DFT results

cesium cobalt oxide (Cs3CoO2) in Pnma, no. 62
functional: r2SCAN+rVV10
mean Bader atomic volume of cesium: 34.5 Å^3
mean Bader atomic volume of cobalt: 26.1 Å^3
mean Bader atomic volume of oxygen: 16.9 Å^3

barium aluminum nitride (Ba7Al3N2) in P2/m, no. 10
functional: DFT (r2SCAN)
mean Bader atomic volume of barium: 31.2 Å^3
mean Bader atomic volume of aluminum: 50.9 Å^3
mean Bader atomic volume of nitrogen: 19.8 Å^3

CoPd2Pt9 in P4/mmm
functional: DFT (r2SCAN)
mean Bader atomic volume of cobalt: 9.6 Å^3
mean Bader atomic volume of palladium: 13.5 Å^3
mean Bader atomic volume of platinum: 15.9 Å^3

Na4UZr3Te8 in R-3m
functional: r2SCAN+rVV10
mean Bader atomic volume of sodium: 9.8 Å^3
mean Bader atomic volume of uranium: 23.1 Å^3
mean Bader atomic volume of zirconium: 16.5 Å^3
mean Bader atomic volume of tellurium: 43.5 Å^3

Ni-Pd-Au compound NiPd4Au in Pmmm, no. 47
functional: DFT (r2SCAN)
mean Bader atomic volume of nickel: 11.4 Å^3
mean Bader atomic volume of palladium: 15.2 Å^3
mean Bader atomic volume of gold: 17.1 Å^3

rubidium protactinium plutonium telluride (Rb3Pa2PuTe6) in C2/m, no. 12
functional: r2SCAN+rVV10
mean Bader atomic volume of rubidium: 29.7 Å^3
mean Bader atomic volume of protactinium: 24.8 Å^3
mean Bader atomic volume of plutonium: 24.7 Å^3
mean Bader atomic volume of tellurium: 49.3 Å^3

potassium neptunium plutonium telluride (K3NpPu3Te8) in R-3m, no. 166
functional: r2SCAN+rVV10
mean Bader atomic volume of potassium: 22.8 Å^3
mean Bader atomic volume of neptunium: 22.4 Å^3
mean Bader atomic volume of plutonium: 23.5 Å^3
mean Bader atomic volume of tellurium: 50.6 Å^3

niobium oxide (NbO2) in P2_1/c, no. 14
functional: DFT (r2SCAN)
mean Bader atomic volume of niobium: 10.2 Å^3

sodium molybdenum oxide (NaMoO2) in P2/c, no. 13
functional: r2SCAN+U
mean Bader atomic volume of sodium: 7.7 Å^3
mean Bader atomic volume of molybdenum: 12.5 Å^3
mean Bader atomic volume of oxygen: 13.3 Å^3

spinel Yb2CdSe4
functional: r2SCAN+rVV10
mean Bader atomic volume of ytterbium: 15.2 Å^3
mean Bader atomic volume of cadmium: 22.3 Å^3
mean Bader atomic volume of selenium: 35.2 Å^3

AuBe5-type UPt5
functional: DFT (r2SCAN)
mean Bader atomic volume of uranium: 17.9 Å^3
mean Bader atomic volume of platinum: 17.3 Å^3

protactinium chloride (PaCl3) in Cmcm, no. 63
functional: r2SCAN+rVV10
mean Bader atomic volume of protactinium: 20.9 Å^3
mean Bader atomic volume of chlorine: 28.3 Å^3

Tl3Mg2NpSe6 in C2/m
functional: r2SCAN+rVV10
mean Bader atomic volume of thallium: 29.1 Å^3
mean Bader atomic volume of magnesium: 6.3 Å^3
mean Bader atomic volume of neptunium: 19.5 Å^3
mean Bader atomic volume of selenium: 32.8 Å^3

sodium lithium uranium sulfide (NaLi3U2S6) in C2/m, no. 12
functional: DFT (r2SCAN)
mean Bader atomic volume of sodium: 8.7 Å^3
mean Bader atomic volume of lithium: 4.0 Å^3
mean Bader atomic volume of uranium: 19.5 Å^3
mean Bader atomic volume of sulfur: 31.7 Å^3

yttrium manganese telluride (Y5Mn2Te2) in Cmcm, no. 63
functional: r2SCAN+rVV10
mean Bader atomic volume of yttrium: 20.1 Å^3
mean Bader atomic volume of tellurium: 39.3 Å^3

vanadium platinum carbide (V3PtC) in R-3m, no. 166
functional: DFT (r2SCAN)
mean Bader atomic volume of vanadium: 9.4 Å^3
mean Bader atomic volume of platinum: 23.6 Å^3
mean Bader atomic volume of carbon: 10.5 Å^3

Ba3As in R-3m
functional: r2SCAN+rVV10
mean Bader atomic volume of barium: 58.6 Å^3
mean Bader atomic volume of arsenic: 48.1 Å^3

Ba-La-Ru compound BaLa2Ru in R3m, no. 160
functional: DFT (r2SCAN)
mean Bader atomic volume of barium: 52.9 Å^3
mean Bader atomic volume of lanthanum: 34.4 Å^3
mean Bader atomic volume of ruthenium: 34.9 Å^3

ZrNb3S6 in P6322
functional: DFT (r2SCAN)
mean Bader atomic volume of zirconium: 14.3 Å^3
mean Bader atomic volume of niobium: 13.4 Å^3
mean Bader atomic volume of sulfur: 22.9 Å^3